Calculations on the reaction of [Mn(NH2OH)(H2O)5]²⁺ with NH2OH in water to give [Mn(NH2OH)2(H2O)4]²⁺ and H2O (ligand, in any protonation state: hydroxylamine) with ωB97M-V/SMD//B3LYP-D4 with no outer waters (remark: this method missed its lab check; the method's mean absolute error on like measurements is 8.1 log units) yield a log10 of the binding constant at 25 °C of 1.6 and a standard Gibbs energy of reaction at 25 °C of -8.9 kJ/mol. With PBE0-D3(BJ)/SMD//B3LYP-D4 with 12 explicit outer waters, we obtain for the aqueous equilibrium [Ca(H2O)8]²⁺ + Cl⁻ ⇌ [CaCl(H2O)6]⁺ + 2 H2O (remark: the same calculation in ωB97M-V/SMD missed its lab check; the method's mean absolute error on like measurements is 2.2 log units) a log10 of the binding constant at 25 °C of 0.3.